Simulation summary

| Compound | Symmetry | Theory | Energy of formation [eV per atom] |
|---|---|---|---|
| Ni$_2$NbHf | Pm | r2SCAN meta-GGA | -0.32 |
| WTiN$_3$ | Cm | r2SCAN meta-GGA | -1.02 |